First-principles data

With hybrid DFT (HSE06), we obtain for the N_O–N_O center in MgO in Fm-3m, #225 (charge +3, spin 1/2, about C2v symmetry, nucleus: Mg with 4 O at 1.89 to 2.11 Å and 2 N at 1.98 to 2.54 Å, 2.54 Å from the atom with the most spin, mean of 2 alike) (remark: the isotropic part lacks core polarization) a smallest-magnitude principal value of the ²⁵Mg hyperfine tensor of -11.0 MHz, a ²⁵Mg A-tensor eigenvalue ranked second by absolute value of -11.1 MHz and a largest-magnitude principal value of the ²⁵Mg hyperfine tensor of -15.9 MHz.